First-principles data

MACE-MPA-0 (machine-learned potential) predicts that Y₂IrNiB₂N₂ (P4̄m2, #115) has an energy of formation of -1.2 eV per atom.